Computed values

Q: What does GGA-PBEsol give for the (100) surface of beta-GaAlO3 in C2/m (11.8 Å film)?
A: The electron affinity is 4.07 eV.

Task: estimate the GGA-PBEsol result for the (010) surface of Al5InAs6 in Cm (18.3 Å film).
Answer: electron affinity 4.41 eV

Task: estimate the GGA-PBEsol result for a nanosheet of GeCrTe3.
Answer: electron affinity 4.69 eV

Task: estimate the r2SCAN+D3(BJ) result for the (001) surface of lanthanum orthoantimonate (LaSbO4) in Pbcn, #60 (7.7 Å thick film).
Answer: electron affinity 3.67 eV

Task: estimate the HSE result for a (11-20)-oriented GaAl4P5 surface in R3m, #160 (3.9 Å thick film).
Answer: electron affinity 3.49 eV

Task: estimate the AM05 result for the (11-20) surface of HgZnS2 in P3m1 (7.9 Å film).
Answer: electron affinity 4.04 eV

Task: estimate the PBE+D3 result for a (010)-oriented Hg3O2Cl2 surface in P2_1/c, #14 (10.6 Å thick film) (remark: doubtful: the cells may differ in a second way, such as a distortion that only some of them made, so their differences needn't come from the stated change).
Answer: electron affinity 5.20 eV

Task: estimate the PBE+D3(BJ) result for a nanosheet of rhombohedral bismuth triselenide (number of layers: 1).
Answer: electron affinity 4.99 eV